Compound & Symmetry & Case & Functional & Result \\
\hline
WC-type MoP & - & ruthenium replacing molybdenum (Ru_Mo), substituted fraction x = 1/27 & BLYP & density of states within about 0.4 eV of the Fermi energy 0.407 states/eV per atom \\
Hf3Zr3FeBi2 & P31m & - & r2SCAN-L & density of states within about 0.4 eV of the Fermi energy 0.914 states/eV per atom \\
titanium antimonide Ti11Sb5 & C2 & neutral titanium on the antimony site (Ti_Sb) (site 2 of 2), 32-atom simulation cell & GAM & density of states within about 0.4 eV of the Fermi energy 1.076 states/eV per atom \\
Mn5Si3-type Si3Zr5 & P63/mcm & lithium replacing silicon (Li_Si), substituted fraction x = 1/12 & PBEsol & density of states within about 0.4 eV of the Fermi energy 0.616 states/eV per atom \\
Ba2GaBi5 & I4mm & - & HSE12s & density of states within about 0.4 eV of the Fermi energy 0.456 states/eV per atom \\
strontium silver silicide SrAg2Si2 & I4/mmm & - & PBEsol & density of states within about 0.4 eV of the Fermi energy 0.304 states/eV per atom \\
Mo4ReS8Se2 & Cm & - & HSE06+D3(BJ) & density of states within about 0.4 eV of the Fermi energy 0.325 states/eV per atom \\
chromium titanium zirconium nitride CrTiZrN3 & I4mm & neutral chromium on the zirconium site (Cr_Zr), 30-atom simulation cell & v2-sregTM & density of states within about 0.4 eV of the Fermi energy 0.385 states/eV per atom; spin polarization near EF -11.72 %; cell spin magnetic moment 13.09 Bohr magnetons; largest atomic spin magnetic moment 2.497 Bohr magnetons \\